DFT results

At the r²SCAN level, As7PO20 (P1, #1) shows a compression modulus of 109 GPa.

At the r²SCAN level, Bi5Ir2O12 (C2/m) shows a compression modulus of 120 GPa.